Simulation summary

- subsurface interstitial C under the Si/Ti-terminated TiSi(210) surface, axes b < c < a, 1.0 C atoms/nm², most stable site 2.15 to 4.3 Å deep: r²SCAN+rVV10 on rescaled rev-vdW-DF2 geometries (remark: the same calculation in rev-vdW-DF2 missed its lab check on pure metals) absorption energy (C referenced to gas-phase CH4 − 2 H2, negative = exothermic) 2.52 eV, energy relative to adsorbed C 0.06 eV
- subsurface O_i in ZrSi2(021) (Si termination), c < a < b axes, O loading 1.6 atoms/nm², preferred subsurface site, 2.58–5.16 Å deep: BEEF-vdW on rescaled rev-vdW-DF2 geometries (remark: the same calculation in rev-vdW-DF2 missed its lab check on pure metals) ΔE_abs of O vs. gas-phase H2O − H2 (negative = exothermic) 0.96 eV, energy relative to adsorbed O 2.35 eV
- subsurface F interstitial in Si/Ti-terminated C54-TiSi2(131), a < b < c axes, 1.4 F atoms/nm² coverage, favoured site at most 2.15 Å below the surface: r²SCAN+rVV10 on rescaled rev-vdW-DF2 geometries (remark: the same calculation in rev-vdW-DF2 missed its lab check on pure metals; a host atom moved far off its site; metastable, as a structure with a displaced host atom lies lower) absorption energy E_abs of F referenced to HF(g) − 1/2 H2(g) (negative when exothermic) 0.92 eV, energy relative to adsorbed F 3.06 eV
- interstitially dissolved subsurface B in TiN(100), 1.4 B/nm², most stable site at a depth of 2.15–4.3 Å: rev-vdW-DF2 (remark: this method missed its lab check on pure metals) energy change on absorbing one boron atom from BH3 gas, leaving 3/2 H2 in the gas phase (negative if energy is released) 4.04 eV, energy relative to adsorbed B 3.40 eV